Calculated properties

Formula  Space group  Method  max/min LTC anisotropy at 300 K (DFT-r2SCAN + BTE)  Worst-direction phonon thermal conductivity k_ph at 300 K (Boltzmann transport, r2SCAN) [W m-1 K-1]  Mode-averaged phonon linewidth normalized by frequency at 300 K in r2SCAN with van der Waals corrections [%]  Average κ_L at 300 K (BTE, r2SCAN) [W m-1 K-1]
Ga4GeSb2Se  I-42m  Boltzmann equation in r2SCAN+rVV10  1.10  9.36  0.9  9.97